DFT results

Crystal	System	Method	Remark	E_onset (O K-edge, σ = 0.25 Mb) [eV]	Center of gravity of the O K-edge absorption from 528 to 548 eV [eV]	Energy position of peak 1 of 3 in the O K-edge X-ray absorption near-edge structure [eV]	O K-edge NEXAFS peak energy (2nd peak out of 3) [eV]	O K-edge XANES peak position (peak 3 of 3) [eV]
amorphous InGaZnO4 (cooled at 270 K/ps)	O atom (neighbours Zn at 1.89 Å (which has 4 O), Zn at 2.00 Å (4 O), Zn at 2.02 Å (4 O), In at 2.23 Å (6 O)), defect-free, quenched sample 1, 1 eV broadening, energy scale calibrated to ZnO's measured peak	r2SCAN with a full core hole	such values missed their lab check; a learned potential made the glass	532.19	538.45	535.2	538.8	546.5